Simulation summary

1. AgCuSb2Se4 (space group P21/m): r2SCAN formation energy from the elements -0.23 eV atom⁻¹
2. TiTeSe2O8 (space group Aem2): r²SCAN+rVV10 formation energy from the elements -1.37 eV atom⁻¹
3. Ba10HgPtV6O24 (space group P-3): r²SCAN+U formation energy from the elements -2.87 eV atom⁻¹
4. CaV2O6 (space group C2/m): r²SCAN+U formation energy from the elements -2.69 eV atom⁻¹; vs experiment: formation enthalpy = -2329.3 kJ/mol (single crystal, 298 K)